First-principles data

YSc2InO (P4/mmm), (001) slab, top layer Sc2O, then YIn; r2SCAN meta-GGA; E_vac − E_F: 3.1 eV